Calculations on Hf3NbSe7Te (P3m1) with optB88-vdW yield a DOS within ~0.4 eV of EF of 0.272 states/eV per atom.

With MS-B86bl, we obtain for TaTiMo5Pd (Immm) (constrained to the TaTiNb5Pd lattice) a DOS within ~0.2 eV of EF of 1.091 states/eV per atom.

With DFT-LDA, we obtain for Sc3BiSeS5 (P21/m) a theoretical energy band gap of 1.29 eV.

Calculations on PdAg2Sn4 (C2/m) with HSE06 hybrid DFT yield an atomic volume of 22.4 A^3/atom.

With PET-OMAD-S (machine-learned potential), we obtain for Pd5PbP (P4/mmm) an atomic volume of 15.7 A^3/atom.

Calculations on MgZrPd2 (Cmmm) with RPA@r2SCAN yield a total energy with respect to the P4/mmm-ordered phase of 8.209 meV per atom.

Calculations on Rh2CoAl4 (P4/mmm) with r2SCAN meta-GGA yield an a-axis length of 4.148 Å, a length of lattice vector c of 5.721 Å, a ρ of 6.286 g/cc and an average nearest-neighbor distance ⟨dNN⟩ of 2.515 Å.

With DFT (PBEsol), we obtain for Nb3Zn2 (I4/mmm) (remark: without LO-TO splitting) an ω_max(Γ) of 237 cm-1.